{"compound": "Li2LaScTe4", "space_group": "P2/m", "method": "r²SCAN+rVV10", "theoretical bandgap [eV]": 1.17}
{"compound": "Mg4SeTe3", "space_group": "R3m", "system": "-2.4% biaxial strain in the (0001) plane, other dimensions held", "method": "DSH", "theoretical bandgap [eV]": 3.62}
{"compound": "BaPtSO6", "space_group": "P312", "method": "GW (G0W0@HSE06)", "theoretical bandgap [eV]": 4.82}
{"compound": "Cu2TlAlS4", "space_group": "I-4", "method": "hybrid DFT (HSE06)", "theoretical bandgap [eV]": 1.33}